Simulation summary

- dissociative electron capture by gaseous WH2Cl3 to give WHCl3⁻ and atomic hydrogen: CCSD(T)//ωB97X-D3(BJ) (remark: not checked against measurements; a structure keeps a stray imaginary mode) thermochemical threshold energy at 0 K 0.30 eV
- SH⁻ + B(SH) fragmentation channel in DEA to gaseous B(SH)2: CCSD(T)//ωB97X-D3(BJ) (remark: not checked against measurements) thermochemical threshold energy at 0 K 1.03 eV